Simulation summary

1. gallium(III) telluride (Ga2Te3) (space group I4_1md, No. 109), biaxial ε_∥ = -0.75%, (001) plane: PBEsol energy relative to the unstrained structure 0.720 meV/atom, ⟨σ_∥⟩ (tension positive) -0.454 GPa
2. Ag3SbO4 (space group P-43n), -2% uniaxial strain along [110]: HSE12 energy relative to the unstrained structure 0.613 meV/atom, tension-positive uniaxial stress -0.597 GPa
3. Pb4SnS3Se2 (space group Imm2, No. 44), biaxial ε_∥ = -3%, (100) plane: SevenNet-l3i5 (machine-learned potential) energy relative to the unstrained structure 13.65 meV/atom, ⟨σ_∥⟩ (tension positive) -2.726 GPa
4. Sn2SiGe5 (space group Cm, No. 8), +3% biaxial (001) strain at constant perpendicular cell length: PBEsol energy relative to the unstrained structure 18.96 meV/atom, ⟨σ_∥⟩ (tension positive) 3.798 GPa